First-principles data

Calculations on an O atom (neighbours Ga at 1.84 Å (which has 4 O), In at 2.10 Å (6 O), In at 2.20 Å (5 O)) in a-InGaZnO4 (quenched structure 5, no defects, broadening of 1 eV, energy axis shifted so the ZnO peak matches experiment) with r²SCAN with half a core hole (remark: not checked against measurements; a learned potential made the glass) yield an O K-edge XAS peak cross-section (1st of 4 peaks) of 0.95 Mb, an O K-edge XANES peak height (absolute cross section, 2nd of 4 peaks) of 0.94 Mb, an absolute height of the 3rd of 4 oxygen K-edge absorption peaks of 0.97 Mb and an O K-edge absorption cross section at the 4th of 4 peaks of 0.46 Mb.